## LaYGeSe (space group R3m, no. 160), substitutional antimony on the germanium site (Sb_Ge), 1 in 7
r2SCAN+SOC results
density of electronic states g(E) within roughly 0.4 eV on either side of the Fermi level: 0.175 states/eV per atom

## NbWSi2C4 (space group P3m1, no. 156)
GGA-PBEsol results
density of electronic states g(E) within roughly 0.4 eV on either side of the Fermi level: 0.362 states/eV per atom

## PdCu7 (space group Fm-3m, no. 225)
GGA-PBEsol results
density of electronic states g(E) within roughly 0.4 eV on either side of the Fermi level: 0.278 states/eV per atom

## LaRu2In2B (space group P4/mmm, no. 123), substitutional carbon on the boron site (C_B), 1 in 4
GGA-PBEsol results
density of electronic states g(E) within roughly 0.4 eV on either side of the Fermi level: 0.418 states/eV per atom